Within GGA-PBEsol, F replacing O (next to 2 Ru) in Ba2TiRuO6 (P4/mmm) (1 in 18) is found to have an electronic density of states near the Fermi level (within about 0.4 eV) of 0.346 states/eV per atom.